{"formula": "Sc₃In₂Te₆", "sg": "C2/m", "case": "(110) surface plane, 11.9 Å film", "xc": "r2SCAN", "ionization energy [eV]": 4.8}
{"formula": "Ta₂Nb₃VC₃", "sg": "P3m1", "case": "neutral niobium-on-tantalum antisite (Nb_Ta) (site 2 of 2), 36-atom cell, from the pure elements", "xc": "r2SCAN-L", "remark": "doubtful: it includes the strain energy of another functional's geometry", "defect formation energy [eV]": 0.2}
{"formula": "delta-Pd₂Al₃", "case": "(112̄0) surface plane, 4.2 Å film", "xc": "optB88-vdW", "work function [eV]": 4.6}
{"formula": "Y₄InSe₃", "sg": "I4/mmm", "xc": "LDA", "remark": "doubtful: it includes the strain energy of another functional's geometry", "energy of formation [eV/atom]": -1.6}
{"formula": "NiBiF5", "sg": "C2/c", "case": "O substituting for F (site 1 of 3), 1 in 20", "xc": "HSE06", "remark": "not the ground state", "lattice constant a [Å]": 9.171, "lattice constant b [Å]": 6.680, "lattice constant c [Å]": 7.703, "mean distance from the doped site to its 2 nearest neighbours [Å]": 1.920, "change in volume per atom [%]": -0.250}
{"formula": "IrRh", "sg": "Pmmn", "case": "neutral rhodium vacancy defect (Vac_Rh), 32-atom cell", "xc": "r2SCAN", "mean outward shift of the defect site's first shell of neighbours [Å]": -0.026, "largest shift of a host atom [Å]": 0.045}
{"formula": "FeAl₆Ge₂", "sg": "P6̄2m", "case": "(101̄0) surface plane, 17.5 Å film", "xc": "PBEsol", "density of states within about 0.2 eV of the Fermi level [states/eV per atom]": 0.285}
{"formula": "BaPdSn3", "case": "(100) film, about 10 Å thick, with Ni for the outermost Pd", "xc": "SG4", "work function [eV]": 3.6}